Relaxed structures from a DFT study of the aqueous cleavage of the Si-Si bond of SiH2(SiH3)-SiH3 (a cluster model of silicon) by water; 1 further explicit water

They can include metastable forms and fragments. Learned potentials proposed many of the starting structures.

The reactants' complex (12 H, 2 O and 3 Si atoms, singlet), relaxed in B3LYP-D4 in a continuum of water:
17
pbc="F F F"
Si -0.119 -1.346 -2.143
Si -0.113 -1.466 0.201
Si -1.742 -0.039 1.108
O 1.233 2.184 -0.478
O 1.527 1.632 2.245
H 0.891 -2.266 -2.732
H -1.459 -1.719 -2.67
H 0.191 0.039 -2.586
H 1.234 -1.098 0.718
H -0.397 -2.865 0.624
H -3.095 -0.524 0.723
H -1.664 0.003 2.592
H -1.575 1.34 0.581
H 0.3 2.111 -0.732
H 1.688 1.552 -1.056
H 1.427 1.782 1.278
H 1.673 0.678 2.328

The products' complex (12 H, 2 O and 3 Si atoms, singlet), relaxed in B3LYP-D4 in a continuum of water:
17
pbc="F F F"
Si 1.85 1.159 -0.033
Si -0.357 1.923 0.275
Si -0.522 -2.036 1.477
O -1.018 -0.738 -2.311
O -1.495 0.791 -0.13
H 2.011 0.562 -1.386
H 2.789 2.309 0.083
H 2.237 0.138 0.975
H -0.599 2.273 1.698
H -0.536 3.165 -0.532
H -0.283 -0.849 2.33
H -0.041 -3.249 2.188
H 0.223 -1.9 0.202
H -0.336 -1.38 -2.054
H -0.615 -0.236 -3.038
H -1.337 0.248 -0.944
H -1.971 -2.179 1.201
